DFT (r2SCAN) gives the (001) facet of Ti12Rh8Au5 (space group I4/mmm, No. 139) a work function of 4.2 eV.
DFT (r2SCAN) predicts that Sc12AlSe16 (space group I-43m, No. 217) has a computed band gap of 0.0 eV.
DFT (r2SCAN) predicts that V2AlB6 (space group R3m, No. 160) has a volume of 8 Å³/atom.
r²SCAN+rVV10 gives Ag2HfI2Cl4 (space group P2/c, No. 13) a density of 4.97 g/cm³, an energy above competing phases of 8 meV/atom and a cohesive energy of 3.67 eV/atom.
DFT (r2SCAN) predicts that MgMo9Zn7Al18Ge (space group P1, No. 1) has an energy above competing phases of 38 meV/atom and a states at Fermi level of 0.15 per eV per atom.
DFT (r2SCAN) predicts that TiSi2As2SeS (space group Pnma, No. 62) has a net moment of 0.0 μB/atom.
DFT (r2SCAN) predicts that PtCu3 (space group Pm-3m) has a volume of 12 Å³/atom.
DD-r²SCANH with spin-orbit coupling gives vaterite LuBO3 (space group C2/c) an excess of the least direct gap over the band gap by DD-r2SCANH of 0.08 eV.
r²SCAN+rVV10 gives monoclinic GaAlO3 a net moment of 0.0 μB/atom.
DFT (r2SCAN) gives the (10-14) facet of Ti2P3 (space group R-3m, No. 166) a surface energy of 0.8 J/m2.
DFT (r2SCAN) predicts that Y2Ni3Ga (space group R-3m, No. 166) has a bulk modulus of 116 GPa.
HSE06+D3 gives wurtzite BeTe (space group P63mc) a net moment of 0.0 μB/atom.
DFT (r2SCAN) predicts that Ge3Ir2Te3 (space group R-3, No. 148) has a volume of 23 Å³/atom.
DFT (r2SCAN) predicts that La4IrCu2Si3HBr (space group P3m1, No. 156) has a mean surface energy of the equilibrium shape of 0.53 J/m², a share of the equilibrium shape on its main form of face of 64 %, a flatness of the equilibrium shape of 4.1, an elongation of the equilibrium shape of 1, a sphericity of the equilibrium shape of 0.68 and a formation energy of a 5 nm particle of -0.807 eV per atom.
r²SCAN+rVV10 gives NaCl-type ThSe a density of 9.95 g/cm³, a cohesive energy of 6.27 eV/atom and a states at Fermi level of 0.71 per eV per atom. In the lab, it shows a density of 10.2 g/cm³ (NaCl type, X-ray density, X-ray diffraction).
DFT (r2SCAN) predicts that the (010) surface of Cu2Nb8O21 (space group C2/m) (remark: may be polar) has a surface energy of 0.8 J/m2.
r²SCAN+rVV10 gives InAlTeO6 (space group P-31c, No. 163) a computed least direct gap of 3.00 eV.
DFT (r2SCAN) gives the (110) facet of MnFe6Al (space group Cmmm, No. 65) a surface energy of 2.5 J/m2.
r²SCAN+D4 predicts that the (0001) facet of 1T-SiTe2 has a surface energy of 0.1 J/m2.
DFT (r2SCAN) gives the (10-10) facet of CaBi2O6 (space group P321, No. 150) (on: anion) an adsorption energy of H on an anion of -2.07 eV.
r²SCAN+rVV10 gives the (001) facet of TiV5C3 (space group C2/m, No. 12) a work function of 4.7 eV.
DFT (r2SCAN) predicts that BaSiTeSe2 (space group Pnma, No. 62) has a shear modulus of 17 GPa and a Young's modulus of 43 GPa.
hybrid DFT (HSE06) gives ordered Ge0.25Si0.75 (space group R-3m, No. 166) an energy of formation of 0.0 eV/atom.
r²SCANh gives In3Ga27Sn2O48 (space group P1, No. 1) a volume of 11 Å³/atom.